First-principles data

Task: estimate the hybrid DFT (HSE06) result for neutral V_Zn in In₂ZnLaMg in I4̄m2 (25-atom simulation cell, with respect to the elemental phases) (remark: doubtful: it includes the strain energy of another functional's geometry).
Answer: formation energy 1.50 eV